DFT-LDA gives a neutral Zn monovacancy (next to 2 Rh and 10 Zn) in cubic RhZn₇ [Fm3̄m] (32-atom cell) a mean density of states in a window of roughly ±0.4 eV centred on E_F of 0.365 states/eV per atom.